First-principles data

| Formula | Symmetry | Method | Result |
|---|---|---|---|
| YFeNiGe2 | I-4m2 | r2SCAN | mean spins with what they induce (Fe) 2.43 μB |
| TaTcS4 | Pm | r²SCAN+rVV10 shifted to the HSE06 gap | refractive index at long wavelengths 3.42; electronic permittivity 11.7; refractive index at 589 nm 4.13; birefringence at long wavelengths 0.802; birefringence at 589 nm 1.886; onset of direct absorption at 1 per μm 1.86 eV |
| BaTiSeS$_{2}$ | C222$_{1}$ | r2SCAN | reflectance (450 nm) 29 %; reflectance (550 nm) 32 %; reflectance (633 nm) 32 %; reflectance (650 nm) 32 % |
| C$_{20}$H$_{16}$Cl$_{2}$N$_{2}$O$_{4}$Zn$_{2}$ | P$\bar{1}$ | r²SCAN+rVV10 | mean Bader basin volume (N) 13.1 Å³; mean Bader basin volume (H) 6.3 Å³; mean Bader basin volume (Zn) 11.0 Å³; mean Bader basin volume (C) 9.5 Å³; mean Bader basin volume (O) 15.9 Å³; mean Bader basin volume (Cl) 35.5 Å³ |